Simulation summary

With r2SCAN meta-GGA, we obtain for V2Rh3Ir3 [Pmmm] an electrons per atom (filled shells, V 3d) of 3.8, a band centre from the Fermi level (filled shells, V 3d) of -2.62 eV, an electrons per atom (filled shells, Rh 4d) of 8.2, a band centre from the Fermi level (filled shells, Rh 4d) of -3.36 eV, an electrons per atom (filled shells, Ir 5d) of 7.9 and a band centre from the Fermi level (filled shells, Ir 5d) of -3.67 eV.